DFT results

r2SCAN meta-GGA run on amorphous InGaZnO4 of low density (4.75 g/cm³), Ga atom (neighbours O at 1.84, 1.84, 1.84 and 1.88 Å; nearest metal In at 2.94 Å; 4.23 Å from the defect) at an O vacancy holding one H (charge 0; as H on metal; the missing O was bonded to 2 In and 1 Ga; nearest metals Ga at 1.8 Å, In at 2.2 Å, In at 2.4 Å, Ga at 3.3 Å and Zn at 3.3 Å) (remark: a learned potential made the glass; it may ionize in a larger cell; this form is never the stable one in HSE06) finished: atomic s spin population ρ_s in the PAW sphere = 0.012 electrons, p spin population ρ_p inside the atom's PAW sphere = 0.009 electrons, spin-up minus spin-down d occupation in the atom's PAW sphere = 0.001 electrons